DFT results

Within hybrid DFT (HSE06), an O vacancy near the interface of orthorhombic Hf0.5Zr0.5O2(100) on amorphous SiO2 (2-coordinated site (all Si) in amorphous SiO2, 4.4 Å away from interface 1) (remark: one site in one model; a metastable level; this method missed its lab check) is found to have a thermodynamic transition level (+1/0) with respect to the valence band maximum of orthorhombic Hf0.5Zr0.5O2 of 4.16 eV, a transition level below conduction band of orthorhombic Hf0.5Zr0.5O2 (+1/0) of 1.41 eV, an E_t − E_v (+1/0), a-SiO2 of 4.62 eV and a (+1/0) charge transition level below the CBM of amorphous SiO2 of 2.85 eV.